[mBJ] ordered AlAs0.5Sb0.5 (P3m1), (0001)-plane biaxial strain: +2%: computed energy gap = 0.83 eV
[HSE06@PBE] Ru2Ge3 (P-4c2), +1.5% equibiaxial strain in (001), other strain components zero: computed energy gap = 0.75 eV; vs measured: unstrained Ru2Ge3 (high-temperature, P-4c2): band gap 0.34 eV (thermal gap)
[r2SCANh] ordered Sc0.5Al0.5N (P4/mmm), (110)-plane biaxial strain: -1%: computed energy gap = 1.80 eV
[DFT-PBEsol] Co2PdNi3 (P3m1), -4.5% equibiaxial strain in (0001), other strain components zero: computed energy gap = 0.00 eV
[DFT-PBEsol] ZrSiC2 (P6_3mc) (remark: doubtful): computed energy gap = 0.63 eV
[HSE06@PBE] MgCd2ZnSe4 (Amm2), uniaxially strained by -2.4% along [100]: computed energy gap = 1.90 eV
[optB88-vdW] NaZn2In2 (I4/mmm): computed energy gap = 0.00 eV
[B3LYP] SnSi2Ge3 (P3m1), uniaxially strained by +0.5% along [0001]: computed energy gap = 1.04 eV